Calculated properties

PBEsol run on Li₃Cu₂O₄ (lithium copper oxide) in C2/m, No. 12, neutral N at an interstitial site (Nᵢ), 27 atoms per supercell finished: average DOS within approximately ±0.4 eV of the Fermi level = 0.215 states/eV per atom, DOS spin polarization near E_F = 42.66 %, M_tot per cell = 1.961 Bohr magnetons, largest single-site spin moment (m_max) = 0.349 Bohr magnetons
WC run on L10 NiMn in P4/mmm, No. 123 finished: average DOS within approximately ±0.4 eV of the Fermi level = 0.729 states/eV per atom, DOS spin polarization near E_F = -38.68 %, largest single-site spin moment (m_max) = 3.473 Bohr magnetons
PBE run on Hf₂Zr₃NbN₆ (hafnium zirconium niobium nitride) in P2/m, No. 10 finished: average DOS within approximately ±0.4 eV of the Fermi level = 0.321 states/eV per atom
PBE run on Hf6Ta2TeSSe14, neutral Hf vacancy (site 4 of 4) in a sheet, 24-atom cell finished: average DOS within approximately ±0.4 eV of the Fermi level = 0.289 states/eV per atom
PBEsol run on FeCo₃S₈ (iron cobalt sulfide) in R-3, No. 148, N incorporated on the S sublattice (N_{S}) (next to 3 Co and 1 S), 1 out of 16 finished: average DOS within approximately ±0.4 eV of the Fermi level = 0.477 states/eV per atom, DOS spin polarization near E_F = 42.07 %, M_tot per cell = 4.675 Bohr magnetons, largest single-site spin moment (m_max) = 0.687 Bohr magnetons
PBEsol run on TaWSi₂C₄ in P3m1, No. 156, neutral vacancy on the C sublattice (V_{C}) (next to 3 Ta and 1 W), 32 atoms per supercell finished: average DOS within approximately ±0.4 eV of the Fermi level = 0.322 states/eV per atom
PBE run on intermetallic Fe₃Co in P4/mmm, No. 123 (remark: doubtful) finished: average DOS within approximately ±0.4 eV of the Fermi level = 0.592 states/eV per atom
RPBE run on half-Heusler IrMnSb, neutral vacancy on the Ir sublattice (V_{Ir}), 24 atoms per supercell finished: average DOS within approximately ±0.4 eV of the Fermi level = 0.472 states/eV per atom, DOS spin polarization near E_F = 28.61 %, M_tot per cell = 25.99 Bohr magnetons, largest single-site spin moment (m_max) = 3.592 Bohr magnetons
PBE run on PdSb₂ (palladium antimonide) in Pa-3, No. 205, (111) facet, 11.2 Å thick film finished: average DOS within approximately ±0.4 eV of the Fermi level = 0.446 states/eV per atom
PBEsol run on Fe₄N (iron nitride) in Pm-3m, No. 221 finished: average DOS within approximately ±0.4 eV of the Fermi level = 1.118 states/eV per atom, largest single-site spin moment (m_max) = 2.945 Bohr magnetons; vs expt.: ordered moment = 2.01 μB (γ' antiperovskite, for Fe, face-centre site Fe II)
PBEsol run on intermetallic TaWMo in I4mm, No. 107, Nb incorporated on the W sublattice (Nb_{W}), with 11.1% niobium finished: average DOS within approximately ±0.4 eV of the Fermi level = 0.484 states/eV per atom
LDA run on TiN (titanium nitride) in I4/mmm, No. 139 finished: average DOS within approximately ±0.4 eV of the Fermi level = 0.405 states/eV per atom
PBEsol run on intermetallic ScAl in R-3m, No. 166, Fe incorporated on the Al sublattice (Fe_{Al}), +4.5% (111) epitaxial strain, dopant fraction 1/16 finished: average DOS within approximately ±0.4 eV of the Fermi level = 0.591 states/eV per atom, DOS spin polarization near E_F = 5.19 %, M_tot per cell = 1.018 Bohr magnetons, largest single-site spin moment (m_max) = 1.775 Bohr magnetons
PBEsol run on Ru2CoSn in Fm-3m, neutral Co-on-Sn antisite, 32-atom cell finished: average DOS within approximately ±0.4 eV of the Fermi level = 1.433 states/eV per atom, DOS spin polarization near E_F = -21.74 %, largest single-site spin moment (m_max) = 1.810 Bohr magnetons
PBEsol run on ordered Hf₀.₂₅Zr₀.₅Ti₀.₂₅N in P2/m, No. 10 finished: average DOS within approximately ±0.4 eV of the Fermi level = 0.360 states/eV per atom, shear modulus (VRH average) = 167.8 GPa, VRH Young's modulus = 418.1 GPa, ν (Hill average) = 0.246
PBE run on LiAlNi₄Se₈ (lithium aluminum nickel selenide) in I-4m2, No. 119, neutral vacancy on the Se sublattice (V_{Se}) (next to 1 Al and 3 Ni), 28 atoms per supercell finished: average DOS within approximately ±0.4 eV of the Fermi level = 0.623 states/eV per atom
rSCAN run on intermetallic AuAg₉InSn in P4mm, No. 99, neutral vacancy on the Ag sublattice (V_{Ag}) (next to 8 Ag and 4 Au), 24 atoms per supercell finished: average DOS within approximately ±0.4 eV of the Fermi level = 0.298 states/eV per atom
PBE run on ZrWN₂ (zirconium tungsten nitride) in P-6, No. 174, Ti incorporated on the Zr sublattice (Ti_{Zr}) (6-fold site), with 11.1% titanium finished: average DOS within approximately ±0.4 eV of the Fermi level = 0.164 states/eV per atom
PBE run on Ta₆CN₂ in P-31m, No. 162 finished: average DOS within approximately ±0.4 eV of the Fermi level = 0.332 states/eV per atom
r2SCAN run on WGeSi in Cmcm, No. 63, As incorporated on the Si sublattice (As_{Si}), 1 out of 12 finished: average DOS within approximately ±0.4 eV of the Fermi level = 0.187 states/eV per atom
PBEsol run on NaCl-type YSb, Hf incorporated on the Y sublattice (Hf_{Y}), 1 out of 16 finished: average DOS within approximately ±0.4 eV of the Fermi level = 0.192 states/eV per atom
LDA run on intermetallic IrCu₇ in P4/mmm, No. 123, neutral vacancy on the Ir sublattice (V_{Ir}), 32 atoms per supercell finished: average DOS within approximately ±0.4 eV of the Fermi level = 0.444 states/eV per atom
rev-vdW-DF2 run on MoSTe in P3m1, Bi substituting for S (site 2 of 4), 8.33% Bi finished: average DOS within approximately ±0.4 eV of the Fermi level = 0.243 states/eV per atom
PBEsol run on GeSb₂Te₄ in R-3m, No. 166, Ga incorporated on the Ge sublattice (Ga_{Ge}), 1 out of 4 finished: average DOS within approximately ±0.4 eV of the Fermi level = 0.469 states/eV per atom
PBE run on SrHg in Pm-3m finished: average DOS within approximately ±0.4 eV of the Fermi level = 0.704 states/eV per atom
r2SCAN run on SnGe₂ (tin germanide) in P3m1, No. 156 finished: average DOS within approximately ±0.4 eV of the Fermi level = 0.057 states/eV per atom
LDA run on Ba₃N (barium nitride) in P-31m, No. 162 finished: average DOS within approximately ±0.4 eV of the Fermi level = 0.661 states/eV per atom
PBEsol run on Nb₄C₃N₂ in C2/m, No. 12 finished: average DOS within approximately ±0.4 eV of the Fermi level = 0.232 states/eV per atom
LDA run on Pt₂HgSe₃ (platinum mercury selenide) in P-3m1, No. 164 finished: average DOS within approximately ±0.4 eV of the Fermi level = 0.185 states/eV per atom
optB88-vdW run on NbWS₂Se₂ in Cm, No. 8, Sb incorporated on the S sublattice (Sb_{S}) (next to 2 Nb and 1 W), 1 out of 12 (remark: doubtful: the average over energy may be far from the value at the Fermi level itself, and can even change the other way) finished: average DOS within approximately ±0.4 eV of the Fermi level = 0.437 states/eV per atom
PBEsol run on intermetallic NaYBi in I4/mmm, No. 139 finished: average DOS within approximately ±0.4 eV of the Fermi level = 0.460 states/eV per atom
PBEsol run on intermetallic Ti₂Pd₃ in Cmcm, No. 63, Ag incorporated on the Pd sublattice (Ag_{Pd}) (next to 4 Pd and 8 Ti), with 16.7% silver finished: average DOS within approximately ±0.4 eV of the Fermi level = 0.900 states/eV per atom